First-principles data

Crystal, Case, Theory, Remark, Barrier for the same area of wall without the defect [eV]
Ti replacing Al at the 180° (10-10) DW in wurtzite-phase AlN, "IDB* zigzag inversion boundary, net charge +1 on the defect, defect density on the wall 1 per 185 Å², wall moving as a whole flat front", r2SCAN+rVV10, not checked against measurements, 6.034
Sc replacing Ti at the 180° (100) DW in tetragonal-phase BaTiO₃, "under SrTiO₃ epitaxial constraint on a and b, charge state -1, defect at (0.5, 0.5, 0.5) in paraelectric-cell coordinates, wall area per defect 65 Å², wall advancing as a flat plane", r2SCAN on r2SCAN+rVV10 geometries, not checked against measurements, 0.337
Li replacing Al at the 180° (10-10) DW in wurtzite-phase AlN, "IDB* zigzag inversion boundary, net charge -2 on the defect, defect density on the wall 1 per 185 Å², wall moving as a whole flat front", r2SCAN+rVV10, not checked against measurements, 6.034